Simulation summary

compound  symmetry  system  functional  remark  result
CoPtCu2  I4/mmm  (100) surface, 5.5 Å film  AM05  -  workfunction 4.68 eV
PdAl3  Pnma  Ge_Al (9-fold site), 1 in 24  SOGGA11  doubtful: it includes the strain energy of another functional's geometry  substitutional energy 0.41 eV